Computed values

hydroxylated anatase TiO2(001) surface (4.7 terminal OH/nm²), surface Ti atom (bonded to 5 O, and to O of the adsorbate; 1.6 Å below the adsorbate-free surface's top heavy atom) beside intact adsorbed BuOH, areal coverage of 0.78 per square nanometer; r2SCAN ΔSCF on r2SCAN+rVV10 geometries (remark: the real surface's full reconstruction is left out; its calibration, in a metal, may not carry over; less sure for a transition metal in a compound); Ti 2p3/2 core ionization energy (relative to the vacuum level of the surface with no adsorbate, calibrated using one experimental peak) 463.53 eV
clean (100) surface of TiN, surface Ti atom (bonded to 5 N, and to W of the adsorbate; level with the adsorbate-free surface's top heavy atom) beside the adsorbed product of the step W(CO)6 → W(CO)5* + CO*, areal coverage of 0.86 per square nanometer; PBEsol ΔSCF on r2SCAN+rVV10 geometries (remark: its lab check passed, but had no case like this; the program warned about the relaxation's electronic state; its calibration, in a metal, may not carry over; the product may have lower forms); Ti 2p3/2 core-level binding energy (CLBE, Fermi-level reference, aligned to one measured peak) 454.96 eV
pristine (001) facet of C54-type TiSi2, surface Ti atom (bonded to 8 Si, and to O of the adsorbate; level with the adsorbate-free surface's top heavy atom; one of 2 alike) beside intact adsorbed SO2, areal coverage of 0.64 per square nanometer; r2SCAN ΔSCF on r2SCAN+rVV10 geometries (remark: its lab check passed, but had no case like this; the thin slab distorts; the surface is metastable, as it has a lower form; its calibration, in a metal, may not carry over; at best metastable, as a reacted form is lower); Ti 2p3/2 core-level binding energy (CLBE, Fermi-level reference, aligned to one measured peak) 453.90 eV
clean Ge(100)-p(2×2) surface with asymmetric dimers, Ti atom (in Cl3Ti; bonded to 3 Cl, and to 2 Ge of the surface) of the adsorbed product of the step TiCl4 → TiCl3* + Cl*, areal coverage of 0.78 per square nanometer; r2SCAN ΔSCF on r2SCAN+rVV10 geometries (remark: its lab check passed, but had no case like this; its calibration, in a metal, may not carry over; the product may have lower forms; less sure, as electrons probably drifted into a level that the hole pulls down; less sure for a transition metal in a compound); Ti 2p3/2 core ionization energy (relative to the vacuum level of the surface with no adsorbate, calibrated using one experimental peak) 460.61 eV
bare Ti(0001), surface Ti atom (bonded to H and 9 Ti; 0.1 Å below the adsorbate-free surface's top heavy atom; one of 2 alike) beside reacted SiMe3Cl (split into C3H7Si (on Ti), 2 × H (on Ti) and Cl (on Ti)), coverage 0.84 per nm²; r2SCAN ΔSCF on r2SCAN+rVV10 geometries (remark: its lab check passed, but had no case like this; other products may be lower); Ti 2p3/2 core-level binding energy (CLBE, Fermi-level reference, aligned to one measured peak) 453.59 eV; Ti 2p3/2 relative binding energy (substrate line set to zero) -0.14 eV; initial-state Ti 2p3/2 chemical shift referenced to the substrate signal -0.01 eV; final-state contribution to the Ti 2p3/2 core-level shift relative to the substrate peak -0.13 eV